Simulation summary

Compound, Space group, System, Theory, Average nearest-neighbor distance [Å], Film thickness measured between the outermost atomic centers [Å], min. internuclear distance [Å]
NiAgIn, P3m1, "(11-20) surface, 4.4 Å film", r²SCAN, 2.609, 2.693, 2.521
Mg2S3Se3SnZn3(10-10) slab, P31m, 6.0 Å film, GGA-PBE, 2.407, 4.981, 2.293
NaLaOSe, R3m, "(11-20) surface, 10.0 Å film", GGA-PBE, 2.460, 9.219, 2.148
Al3As2Sb(100) slab, Imm2, 6.2 Å film, GGA-PBEsol, 2.485, 4.810, 2.434